Computed values

compound, symmetry, system, theory, remark, result
Pb6CdSnS8, P2/m, "neutral S vacancy (next to 5 Pb and 1 Sn), 32-atom cell, from the pure elements", PET-MAD-S 1.6 (machine-learned potential), -, defect formation energy 2.64 eV
Al3GaIn2P6, C2, "substitutional Si on the In site (site 1 of 2), 1 in 6", HSE06, -, calculated widest gap near the Fermi level 1.998 eV; calculated gap between filled and empty levels 0.000 eV
Bi3O6Sc, P2_1/c, "neutral Sc vacancy, 40-atom cell, from the pure elements", r2SCAN+rVV10, -, defect formation energy 10.71 eV
Ga5Al3Sb8, Amm2, "neutral Ga-on-Sb antisite (site 3 of 5), 32-atom cell", optB86b-vdW, -, calculated gap between filled and empty levels 0.000 eV
Ca5Pb3, P6_3/mcm, "substitutional Ga on the Pb site, 1 in 12", BEEF-vdW, doubtful: it includes the strain energy of another functional's geometry, substitution energy 0.41 eV
(11-20) BaIrO6Sc surface, P312, 5.3 Å film, PBEsol, -, ionization energy 5.95 eV
Cd4F6O, P4_2/nmc, "substitutional H on the F site (site 1 of 2), 1 in 24", HSE12s, -, calculated widest gap near the Fermi level 3.789 eV; calculated gap between filled and empty levels 3.789 eV
La2Ni9Si, Cmmm, "neutral Ni vacancy (site 2 of 4), 36-atom cell, from the pure elements", r2SCAN+rVV10, -, defect formation energy 1.73 eV